compound, system, method, remark, result
amorphous indium gallium oxide with an atomic In:Ga ratio of 2:1, "O atom (bonded to 2 In and 2 Ga; 3.97 Å from the defect) at interstitial H (charge -1; as a hydroxyl; nearest metals In at 2.4 Å, In at 2.5 Å, In at 2.5 Å, In at 2.9 Å and Ga at 3.2 Å)", HSE06 on r2SCAN geometries, "such values missed their lab check; a learned potential made the glass; it may ionize in a larger cell; metals trap two of the electrons, and in HSE06 such forms are almost never as stable as charge +1; includes a lasting rearrangement of the glass", quadrupole coupling C_Q of ¹⁷O -1.61 MHz
a-In–Ga–Zn–O with cation ratio In:Ga:Zn = 2:3:1, "O atom (bonded to 2 In and 1 Ga; 3.38 Å from the defect) at an O vacancy (charge +2; the missing O was bonded to 3 In and 1 Ga; nearest metals In at 2.4 Å, In at 2.4 Å, In at 2.5 Å, Ga at 2.6 Å and Ga at 2.6 Å)", LAK on r2SCAN geometries, such values missed their lab check; a learned potential made the glass; includes a lasting rearrangement of the glass, quadrupole coupling C_Q of ¹⁷O 5.21 MHz
amorphous gallium zinc oxide with an atomic Ga:Zn ratio of 2:1, "O atom (bonded to 2 Ga and 1 Zn; 3.78 Å from the defect) at interstitial H (charge -1; as a hydroxyl; nearest metals Ga at 2.5 Å, Zn at 2.5 Å, Ga at 2.5 Å, Ga at 2.7 Å and Ga at 2.8 Å)", LAK on r2SCAN geometries, such values missed their lab check; a learned potential made the glass; metals trap two of the electrons, quadrupole coupling C_Q of ¹⁷O 6.16 MHz
amorphous In-Zn oxide (In:Zn = 2:1), "O atom (bonded to 1 In and 3 Zn; 3.87 Å from the defect) at interstitial H (charge -1; as a hydroxyl; nearest metals Zn at 2.5 Å, In at 2.5 Å, Zn at 2.5 Å, In at 2.9 Å and Zn at 3.1 Å)", LAK on r2SCAN geometries, "such values missed their lab check; a learned potential made the glass; it may ionize in a larger cell; metals trap two of the electrons, and in HSE06 such forms are almost never as stable as charge +1", quadrupole coupling C_Q of ¹⁷O 1.82 MHz
a-In–Ga–Zn–O with cation ratio In:Ga:Zn = 1:2:1, "O atom (bonded to 1 In, 1 Ga and 1 Zn; 2.90 Å from the defect) at an O vacancy (charge 0; the missing O was bonded to 1 In and 2 Ga; nearest metals Ga at 1.5 Å, Ga at 1.6 Å, In at 2.3 Å, Zn at 2.9 Å and Zn at 2.9 Å)", LAK on r2SCAN geometries, such values missed their lab check; a learned potential made the glass, quadrupole coupling C_Q of ¹⁷O 3.10 MHz
amorphous indium gallium oxide with an atomic In:Ga ratio of 1:5, "O atom (bonded to 1 In and 2 Ga; 2.97 Å from the defect) at interstitial H (charge -1; as H on metal; nearest metals Ga at 1.5 Å, In at 2.2 Å, Ga at 2.7 Å, Ga at 3.1 Å and Ga at 3.2 Å)", LAK on r2SCAN geometries, such values missed their lab check; a learned potential made the glass; usually not the lowest form at this charge, quadrupole coupling C_Q of ¹⁷O 4.59 MHz
a-In–Ga–Zn–O with cation ratio In:Ga:Zn = 3:2:1, "O atom (bonded to 2 In and 2 Ga at 1.86 to 2.37 Å), quenched sample no. 7, free of defects", LAK on r2SCAN geometries, "such values missed their lab check; a learned potential made the glass; the sign means little, as η is near 1", quadrupole coupling C_Q of ¹⁷O 2.76 MHz
amorphous form of Ga₂O₃, "O atom (bonded to 3 Ga at 1.84 to 2.04 Å) (the lower in coupling of 2 such), quenched sample no. 7, free of defects", LAK on r2SCAN geometries, such values missed their lab check; a learned potential made the glass, quadrupole coupling C_Q of ¹⁷O 4.45 MHz
amorphous indium gallium oxide with an atomic In:Ga ratio of 1:2, "O atom (bonded to 1 In and 3 Ga; to 1 In and 2 Ga without the defect; 3.28 Å from the defect) at an O vacancy holding two H (charge +2; as one H on metal and a hydroxyl; the missing O was bonded to 2 In and 1 Ga; nearest metals Ga at 1.9 Å, In at 2.3 Å, In at 2.4 Å, In at 3.4 Å and Ga at 3.5 Å)", DFT-r2SCAN, such values missed their lab check; a learned potential made the glass; includes a lasting rearrangement of the glass, quadrupole coupling C_Q of ¹⁷O 4.16 MHz; field-gradient asymmetry η 0.37
a-In–Ga–Zn–O with cation ratio In:Ga:Zn = 1:4:1, "O atom (bonded to 3 In and 1 Ga; 2.83 Å from the defect) at an O vacancy (charge 0; the missing O was bonded to 2 Ga; nearest metals Ga at 1.7 Å, Ga at 1.7 Å, Zn at 2.7 Å, Ga at 2.9 Å and Zn at 3.1 Å)", LAK on r2SCAN geometries, such values missed their lab check; a learned potential made the glass, quadrupole coupling C_Q of ¹⁷O 2.13 MHz